Calculated properties

compound; case; method; remark; result
a bilayer of α-In2Se3-type In2Te3 (fourfold side down) on α-In2Se3-type In2Te3 (fourfold side up) sliding from AcBbA BaAcB to AcBbA CbBaC stacking; sites lettered from the bottom, anions in capitals; r2SCAN+rVV10; "not checked against measurements; a change to the β form may be easier than sliding"; "sliding barrier (out of AcBbA CbBaC stacking) 25.81 meV per unit cell; sliding barrier per area (out of AcBbA CbBaC stacking) 1.594 meV/Å²; sliding barrier (out of AcBbA BaAcB stacking) 21.20 meV per unit cell"
AcBbA BcCaB → AcBbA CaAbC slide of an α-In2Se3-type Al2Se3 bilayer, upper layer fourfold side down, lower fourfold side up; atomic planes listed from the bottom, A/B/C for anions and a/b/c for cations; DFT (LDA); "not checked against measurements; a change to the β form may be easier than sliding"; "sliding barrier 12.98 meV per unit cell; sliding barrier per area 1.088 meV/Å²"